Calculated properties

* SbSeI (Pnma), +0.5% uniaxial strain along [100]: r2SCAN+D3(BJ) (remark: doubtful: it includes the strain energy of another functional's geometry) energy relative to the unstrained cell -0.591 meV/atom